At the HSE06 level, orthorhombic Mn$_{2}$AlGaGe$_{2}$ (#74) (magnetic ordering: ferromagnetic) (remark: doubtful: it includes the strain energy of another functional's geometry) shows a formation energy from the elements of 0.06 eV per atom.